Computed values

O2RbTl (space group R-3m, no. 166)
functional: r²SCAN
B/G ratio: 2.92
P-wave velocity V_P: 3.91 km/s
S-wave velocity V_S: 1.89 km/s
mean acoustic wave velocity: 2.13 km/s
Debye temperature θ_D: 247 K
κ_L,min: 0.65 W/m-K

Ca2O6RuSn (space group P2_1/c, no. 14)
functional: r²SCAN
B/G ratio: 2.21
P-wave velocity V_P: 7.11 km/s
S-wave velocity V_S: 3.78 km/s
mean acoustic wave velocity: 4.22 km/s
Debye temperature θ_D: 550 K
κ_L,min: 1.6 W/m-K

indium oxide hydroxide (space group P2_13, no. 198)
functional: r²SCAN
B/G ratio: 2.03
P-wave velocity V_P: 6.32 km/s
S-wave velocity V_S: 3.44 km/s
mean acoustic wave velocity: 3.84 km/s
Debye temperature θ_D: 539 K
κ_L,min: 1.6 W/m-K

Ga2La6Pd (space group P-62m, no. 189)
functional: r²SCAN
remark: metallic, and in good metals electrons carry most of the heat
B/G ratio: 3.00
P-wave velocity V_P: 3.24 km/s
S-wave velocity V_S: 1.56 km/s
mean acoustic wave velocity: 1.75 km/s
Debye temperature θ_D: 168 K
κ_L,min: 0.37 W/m-K

Ni4Sb4TiZr2 (space group I-42m, no. 121)
functional: r²SCAN
B/G ratio: 1.73
P-wave velocity V_P: 5.35 km/s
S-wave velocity V_S: 3.06 km/s
mean acoustic wave velocity: 3.40 km/s
Debye temperature θ_D: 375 K
κ_L,min: 0.88 W/m-K

alpha-NaFeO2-type BiKSe2
functional: r2SCAN+rVV10
B/G ratio: 1.67
P-wave velocity V_P: 3.50 km/s
S-wave velocity V_S: 2.02 km/s
mean acoustic wave velocity: 2.24 km/s
Debye temperature θ_D: 215 K
κ_L,min: 0.43 W/m-K

Ag3MnS8Sc3 (space group R-3m, no. 166)
functional: r²SCAN
B/G ratio: 4.67
P-wave velocity V_P: 4.57 km/s
S-wave velocity V_S: 1.87 km/s
mean acoustic wave velocity: 2.11 km/s
Debye temperature θ_D: 231 K
κ_L,min: 0.62 W/m-K

FPtS4 (space group P-1, no. 2)
functional: r2SCAN+rVV10
B/G ratio: 1.58
P-wave velocity V_P: 3.17 km/s
S-wave velocity V_S: 1.86 km/s
mean acoustic wave velocity: 2.06 km/s
Debye temperature θ_D: 220 K
κ_L,min: 0.49 W/m-K